Computed values

* IrTaO4 in Imma: r2SCAN net spin moment 0.00 μ_B/atom